First-principles data

Crystal & System & Method & Remark & Result \\
\hline
Pd_2 on clean W-terminated WC(0001) & most favorable adsorption geometry found, cluster unreacted with the surface & RPBE & the same calculation in r2SCAN+rVV10 missed its lab check & binding energy per atom against isolated adatoms (positive if bound) 0.00 eV; energy to detach one atom as an isolated adatom 0.00 eV; binding energy per atom against free atoms (positive if bound) 3.79 eV \\
Co_4/α-cristobalite SiO₂(101), F coverage 4.9 per nm² & most favorable adsorption geometry found, cluster unreacted with the surface & rev-vdW-DF2 & the same calculation in r2SCAN+rVV10 missed its lab check; rests on an intact structure that is metastable against reacting with the surface; a cluster changed between flat and heaped in this method; the flat form isn't level & binding energy per atom against isolated adatoms (positive if bound) 2.21 eV; energy to detach one atom as an isolated adatom 3.01 eV; energy per atom relative to the bulk metal 2.81 eV; binding energy per atom against free atoms (positive if bound) 2.36 eV; energy to split into adsorbed clusters of 2 and 2 atoms 3.07 eV \\
Cu_6/RuAl(110) (clean surface) & most favorable adsorption geometry found, cluster unreacted with the surface & DFT-PBEsol & the same calculation in r2SCAN+rVV10 missed its lab check & binding energy per atom against isolated adatoms (positive if bound) 0.37 eV; energy to detach one atom as an isolated adatom 0.56 eV; energy per atom relative to the bulk metal 0.20 eV; binding energy per atom against free atoms (positive if bound) 3.87 eV; energy to split into adsorbed clusters of 4 and 2 atoms 0.81 eV; energy to split into adsorbed clusters of 3 and 3 atoms 1.01 eV \\
cluster of 3 Rh atoms on Ti(0001) & most favorable adsorption geometry found, cluster unreacted with the surface & r2SCAN+rVV10 & this method missed its lab check; the slab's magnetism may be an artefact & binding energy per atom against isolated adatoms (positive if bound) 0.21 eV; energy to detach one atom as an isolated adatom 0.29 eV; energy per atom relative to the bulk metal -0.73 eV; binding energy per atom against free atoms (positive if bound) 6.52 eV \\
Ru_3/GaN(10-10) (clean surface) & most favorable adsorption geometry found, cluster unreacted with the surface & rev-vdW-DF2 & the same calculation in r2SCAN+rVV10 missed its lab check; the flat form isn't level & binding energy per atom against isolated adatoms (positive if bound) 1.15 eV; energy to detach one atom as an isolated adatom 0.97 eV; energy per atom relative to the bulk metal 2.70 eV; binding energy per atom against free atoms (positive if bound) 4.46 eV \\
cluster of 4 Pt atoms on Ag(111) & most favorable adsorption geometry found, cluster unreacted with the surface & RPBE & the same calculation in r2SCAN+rVV10 missed its lab check; rests on an intact structure that is metastable against reacting with the surface & binding energy per atom against isolated adatoms (positive if bound) 0.56 eV; energy to detach one atom as an isolated adatom 0.79 eV; energy per atom relative to the bulk metal 1.08 eV; binding energy per atom against free atoms (positive if bound) 3.75 eV; energy to split into adsorbed clusters of 2 and 2 atoms 1.15 eV \\
cluster of 6 Ru atoms on Ir(111) & most favorable adsorption geometry found, cluster unreacted with the surface & RPBE & the same calculation in r2SCAN+rVV10 missed its lab check; the program warned about an electronic state & binding energy per atom against isolated adatoms (positive if bound) 0.72 eV; energy to detach one atom as an isolated adatom 1.21 eV; energy per atom relative to the bulk metal 0.96 eV; binding energy per atom against free atoms (positive if bound) 5.02 eV; energy to split into adsorbed clusters of 4 and 2 atoms 1.45 eV; energy to split into adsorbed clusters of 3 and 3 atoms 1.47 eV \\
In_2/ML-MoS₂ (ML = monolayer) & most favorable adsorption geometry found, cluster unreacted with the surface & rev-vdW-DF2 & the same calculation in r2SCAN+rVV10 missed its lab check & binding energy per atom against isolated adatoms (positive if bound) 0.11 eV; energy to detach one atom as an isolated adatom 0.21 eV; binding energy per atom against free atoms (positive if bound) 1.40 eV \\
cluster of 2 Cu atoms on Co(0001) & most favorable adsorption geometry found, cluster unreacted with the surface & RPBE & the same calculation in r2SCAN+rVV10 missed its lab check & binding energy per atom against isolated adatoms (positive if bound) 0.08 eV; energy to detach one atom as an isolated adatom 0.16 eV; energy per atom relative to the bulk metal 0.44 eV; binding energy per atom against free atoms (positive if bound) 2.60 eV \\
Rh_n (n = 6) on O-precovered Ru(0001) (¼ ML O in hcp hollows, 2×2 periodicity) & most favorable adsorption geometry found, cluster unreacted with the surface & DFT-PBEsol & the same calculation in r2SCAN+rVV10 missed its lab check; a larger cell may hold a lower, longer shape; rests on an intact structure that is metastable against reacting with the surface & binding energy per atom against isolated adatoms (positive if bound) 0.78 eV; energy to detach one atom as an isolated adatom 1.20 eV; energy per atom relative to the bulk metal 1.03 eV; binding energy per atom against free atoms (positive if bound) 5.65 eV; energy to split into adsorbed clusters of 4 and 2 atoms 1.68 eV; energy to split into adsorbed clusters of 3 and 3 atoms 1.48 eV \\
a 3-atom Pd cluster on graphene & lowest form found, unreacted with the surface & r2SCAN+rVV10 & this method missed its lab check & binding energy per atom against isolated adatoms (positive if bound) 0.49 eV; energy to detach one atom as an isolated adatom 0.87 eV; binding energy per atom against free atoms (positive if bound) 2.00 eV \\
5-atom Au cluster on bare Ta-terminated θ-TaN(0001) & most favorable adsorption geometry found, cluster unreacted with the surface & RPBE & the same calculation in r2SCAN+rVV10 missed its lab check & binding energy per atom against isolated adatoms (positive if bound) -0.17 eV; energy to detach one atom as an isolated adatom -0.30 eV; energy per atom relative to the bulk metal -0.99 eV; binding energy per atom against free atoms (positive if bound) 3.45 eV; energy to split into adsorbed clusters of 3 and 2 atoms -0.42 eV \\
a 5-atom Sb cluster on bare monoclinic HfO2(-111) & lowest form found, unreacted with the surface & rev-vdW-DF2 & the same calculation in r2SCAN+rVV10 missed its lab check & binding energy per atom against isolated adatoms (positive if bound) 1.26 eV; energy to detach one atom as an isolated adatom 0.78 eV; binding energy per atom against free atoms (positive if bound) 2.51 eV; energy to split into adsorbed clusters of 3 and 2 atoms 0.55 eV \\
a 3-atom Ta cluster on monolayer 1T-PtSe2 & lowest form found, including any reaction with the surface & r2SCAN+rVV10 & this method missed its lab check; an atom lies within the surface; it reacts with the surface, and a lower structure may well be missing & binding energy per atom against isolated adatoms (positive if bound) 1.10 eV; energy per atom relative to the bulk metal -0.23 eV; binding energy per atom against free atoms (positive if bound) 8.54 eV \\
a 3-atom Fe cluster on monolayer WSe2 & lowest form found, unreacted with the surface & r2SCAN+rVV10 & this method missed its lab check & binding energy per atom against isolated adatoms (positive if bound) 0.78 eV; energy per atom relative to the bulk metal 2.83 eV; binding energy per atom against free atoms (positive if bound) 2.06 eV \\
5-atom Cu nucleus on Cu(100) (homoepitaxy) & most favorable adsorption geometry found, cluster unreacted with the surface & r2SCAN+rVV10 & this method missed its lab check; a larger cell may hold a lower, longer shape & binding energy per atom against isolated adatoms (positive if bound) 0.35 eV; energy to detach one atom as an isolated adatom 0.39 eV; energy per atom relative to the bulk metal 0.38 eV; binding energy per atom against free atoms (positive if bound) 3.76 eV; energy to split into adsorbed clusters of 3 and 2 atoms 0.56 eV \\